| Crystal | Symmetry | Functional | V/N [Å³ per atom] |
|---|---|---|---|
| InGa5N6 | Cm | PBEsol | 12.0 |